DFT results

## Si(100)-(2×1), with one F on each dimer atom, recoil ejection of SiF from the surface, kick along the outward normal to the group SiF as a whole, which has 3 Si-Si bonds to the surface and whose Si lies 1.51 Å below the highest atom, 1.18 nm² cell at 0 K, one trajectory after a recoil of 8.553 eV
r2SCAN molecular dynamics results
kinetic energy of the SiF centre-of-mass motion normal to the surface after 8.97 fs: 7.55 eV
kinetic energy of the SiF centre-of-mass motion normal to the surface after 18.77 fs: 5.41 eV
kinetic energy of the SiF centre-of-mass motion normal to the surface after 30.52 fs: 3.48 eV
kinetic energy of the SiF centre-of-mass motion normal to the surface after 45.05 fs: 2.64 eV
kinetic energy of the SiF centre-of-mass motion normal to the surface after 60.59 fs: 2.14 eV
kinetic energy of the SiF centre-of-mass motion normal to the surface after 80 fs: 1.59 eV

## β-Si3N4(0001) with 6.0 F and 6.0 NH per nm², recoil ejection of SiF from the surface, kick 25° from the outward normal at a random open azimuth to the group SiF as a whole, which has 3 Si-N bonds to the surface and whose Si lies 1.28 Å below the highest atom, 1.50 nm² cell at 0 K, one trajectory after a recoil of 21.89 eV
r2SCAN molecular dynamics results
kinetic energy of the SiF centre-of-mass motion normal to the surface after 6.69 fs: 15.37 eV
kinetic energy of the SiF centre-of-mass motion normal to the surface after 12.6 fs: 11.99 eV
kinetic energy of the SiF centre-of-mass motion normal to the surface after 21.06 fs: 8.36 eV
kinetic energy of the SiF centre-of-mass motion normal to the surface after 30.51 fs: 5.90 eV
kinetic energy of the SiF centre-of-mass motion normal to the surface after 41.41 fs: 4.24 eV
kinetic energy of the SiF centre-of-mass motion normal to the surface after 54.11 fs: 2.93 eV